formula & space group & system & functional & net magnetic moment μ [μB per atom] \\
\hline
CoHgF2 & R-3m, no. 166 & uudd state & DFT (LDA) & 0.00 \\